monoclinic HfO2(-111) hydroxylated to 2.3 bridged and 2.3 terminal OH groups/nm², Hf atom (in H2HfO2; bonded to 2 O, and to 2 O of the surface) of the adsorbed product of the step O-H* + O-Hf(OH)3* → (O)2Hf(OH)2* + H2O (earlier: HfCl4 binds at O-H and loses Cl as HCl, then H2O replaces the grafted group's Cl with OH, releasing HCl (three times)), coverage 0.76 per nm²
functional: r2SCAN ΔSCF on r2SCAN+rVV10 geometries
remark: its lab check passed, but had no case like this; the product may have lower forms; less sure for a transition metal in a compound
XPS chemical shift of Hf 4f7/2 from the substrate component: 0.29 eV
Hf 4f7/2 initial-state shift vs. the substrate line: -0.25 eV
Hf 4f7/2 core-level shift from the substrate line (final-state part only): 0.54 eV